Computed values

According to r2SCAN ΔSCF on r2SCAN+rVV10 geometries, a surface Cu atom (bonded to 9 Cu, and to Cl and Mo of the adsorbate; 0.1 Å above the adsorbate-free surface's top heavy atom; one of 2 alike) beside the adsorbed product of the step MoCl5 → MoCl4* + Cl* on Cu(111) (clean surface) (θ = 1.14 nm⁻²) (remark: its lab check passed, but had no case like this; the product may have lower forms) has a Cu 2p3/2 core-electron binding energy (CEBE) from EF on a scale anchored to one measured line of 932.67 eV, a Cu 2p3/2 CLS relative to the substrate component of -0.14 eV, an initial-state component of the Cu 2p3/2 binding energy shift with respect to the substrate line of -0.19 eV and a Cu 2p3/2 core-level shift from the substrate line (final-state part only) of 0.05 eV.